{"compound": "isolated system of one neutral krypton atom and one neutral strontium atom", "system": "lowest electronic state identified", "method": "scalar-relativistic r²SCAN", "highest occupied molecular orbital energy at a separation of 0.7 Å [eV]": -3.58, "highest occupied molecular orbital energy at a separation of 0.8 Å [eV]": -2.92, "highest occupied molecular orbital energy at a separation of 0.9 Å [eV]": -2.29, "highest occupied molecular orbital energy at a separation of 1 Å [eV]": -3.01, "highest occupied molecular orbital energy at a separation of 1.1 Å [eV]": -2.32, "highest occupied molecular orbital energy at a separation of 1.2 Å [eV]": -2.64}
{"compound": "isolated system of one neutral silicon atom and one neutral manganese atom", "system": "lowest electronic state identified", "method": "scalar-relativistic r²SCAN", "highest occupied molecular orbital energy at a separation of 1.6 Å [eV]": -4.32, "highest occupied molecular orbital energy at a separation of 1.8 Å [eV]": -4.73, "highest occupied molecular orbital energy at a separation of 2 Å [eV]": -5.06}
{"compound": "isolated system of one neutral scandium atom and one neutral iodine atom", "system": "lowest electronic state identified", "method": "scalar-relativistic r²SCAN", "highest occupied molecular orbital energy at a separation of 0.6 Å [eV]": -4.27, "highest occupied molecular orbital energy at a separation of 0.7 Å [eV]": -4.54, "highest occupied molecular orbital energy at a separation of 0.8 Å [eV]": -5.07, "highest occupied molecular orbital energy at a separation of 0.9 Å [eV]": -4.17, "highest occupied molecular orbital energy at a separation of 1 Å [eV]": -2.92, "highest occupied molecular orbital energy at a separation of 1.1 Å [eV]": -3.90}
{"compound": "isolated system of one neutral arsenic atom and one neutral ruthenium atom", "system": "lowest electronic state identified", "method": "scalar-relativistic r²SCAN", "highest occupied molecular orbital energy at a separation of 1.3 Å [eV]": -3.95, "highest occupied molecular orbital energy at a separation of 1.4 Å [eV]": -4.14, "highest occupied molecular orbital energy at a separation of 1.5 Å [eV]": -4.10, "highest occupied molecular orbital energy at a separation of 1.6 Å [eV]": -3.94, "highest occupied molecular orbital energy at a separation of 1.8 Å [eV]": -4.40, "highest occupied molecular orbital energy at a separation of 2 Å [eV]": -4.29}
{"compound": "isolated system of one neutral boron atom and one neutral cesium atom", "system": "lowest electronic state identified", "method": "scalar-relativistic r²SCAN", "highest occupied molecular orbital energy at a separation of 1.2 Å [eV]": -3.58, "highest occupied molecular orbital energy at a separation of 1.3 Å [eV]": -3.52, "highest occupied molecular orbital energy at a separation of 1.4 Å [eV]": -3.49, "highest occupied molecular orbital energy at a separation of 1.5 Å [eV]": -3.52, "highest occupied molecular orbital energy at a separation of 1.6 Å [eV]": -3.66, "highest occupied molecular orbital energy at a separation of 1.8 Å [eV]": -3.77}
{"compound": "isolated system of one neutral helium atom and one neutral thallium atom", "system": "lowest electronic state identified", "method": "scalar-relativistic r²SCAN", "highest occupied molecular orbital energy at a separation of 1.4 Å [eV]": -3.14, "highest occupied molecular orbital energy at a separation of 1.5 Å [eV]": -3.07, "highest occupied molecular orbital energy at a separation of 1.6 Å [eV]": -3.01, "highest occupied molecular orbital energy at a separation of 1.8 Å [eV]": -2.93, "highest occupied molecular orbital energy at a separation of 2 Å [eV]": -2.90, "highest occupied molecular orbital energy at a separation of 2.2 Å [eV]": -2.88}
{"compound": "an isolated pair of neutral F and Cu atoms", "system": "lowest electronic state found", "method": "scalar-relativistic r²SCAN", "highest occupied molecular orbital energy at a separation of 0.45 Å [eV]": -7.89, "highest occupied molecular orbital energy at a separation of 0.5 Å [eV]": -7.95, "highest occupied molecular orbital energy at a separation of 0.6 Å [eV]": -6.92, "highest occupied molecular orbital energy at a separation of 0.7 Å [eV]": -6.21, "highest occupied molecular orbital energy at a separation of 0.8 Å [eV]": -5.94, "highest occupied molecular orbital energy at a separation of 0.9 Å [eV]": -5.95}
{"compound": "isolated system of one neutral tin atom and one neutral lutetium atom", "system": "lowest electronic state identified", "method": "scalar-relativistic r²SCAN", "highest occupied molecular orbital energy at a separation of 1.5 Å [eV]": -4.42, "highest occupied molecular orbital energy at a separation of 1.6 Å [eV]": -4.42, "highest occupied molecular orbital energy at a separation of 1.8 Å [eV]": -4.46, "highest occupied molecular orbital energy at a separation of 2 Å [eV]": -4.13, "highest occupied molecular orbital energy at a separation of 2.2 Å [eV]": -4.29, "highest occupied molecular orbital energy at a separation of 2.4 Å [eV]": -3.95}